According to r2SCAN molecular dynamics, the recoil ejection of O from the surface of initially bare Al(111), then modified (added O: 14.5 per nm²) (kick along the outward normal to the O atom, which has 3 O-Al bonds to the surface and is outermost, 0.83 nm² cell at 0 K, one trajectory after a recoil of 11.43 eV) has an attractive force drawing O back to the surface after 4.69 fs of 5.38 eV/Å, an attractive force drawing O back to the surface after 10.04 fs of 6.10 eV/Å, an attractive force drawing O back to the surface after 15.58 fs of 4.33 eV/Å, an attractive force drawing O back to the surface after 24.03 fs of 1.61 eV/Å, an attractive force drawing O back to the surface after 34.04 fs of 1.12 eV/Å and an attractive force drawing O back to the surface after 43.59 fs of 0.84 eV/Å.